With r2SCAN+rVV10 shifted to the HSE06 gap, we obtain for C6H6BrCuNO4 in P21/c a refractive index at 589 nm for light polarized nearly perpendicular to the ab plane of 1.71, a refractive index nb at 589 nm of 1.72 and a RI at 589 nm (vibration direction 9° from a) of 1.95.